Simulation summary

At the r²SCAN+U level, trigonal Ca₂NiMnO₆ (space group No. 149) shows a square root of the per-axis mean-square displacement (MSD) of Ca at 0 K of 0.047 angstrom, a square root of the per-axis mean-square displacement (MSD) of Ni at 0 K of 0.035 angstrom, a square root of the per-axis mean-square displacement (MSD) of Mn at 0 K of 0.036 angstrom and a square root of the per-axis mean-square displacement (MSD) of O at 0 K of 0.055 angstrom.
At the r2SCAN level, tetragonal Ca₈P₅Cl (space group No. 82) shows a square root of the per-axis mean-square displacement (MSD) of Ca at 0 K of 0.053 angstrom, a square root of the per-axis mean-square displacement (MSD) of P at 0 K of 0.054 angstrom and a square root of the per-axis mean-square displacement (MSD) of Cl at 0 K of 0.066 angstrom.
At the r²SCAN+rVV10 level, B1 PbSe shows a square root of the per-axis mean-square displacement (MSD) of Pb at 0 K of 0.040 angstrom and a square root of the per-axis mean-square displacement (MSD) of Se at 0 K of 0.047 angstrom.
At the r2SCAN level, hexagonal RbScO₂ (space group No. 194) shows a square root of the per-axis mean-square displacement (MSD) of Rb at 0 K of 0.043 angstrom, a square root of the per-axis mean-square displacement (MSD) of Sc at 0 K of 0.041 angstrom and a square root of the per-axis mean-square displacement (MSD) of O at 0 K of 0.056 angstrom.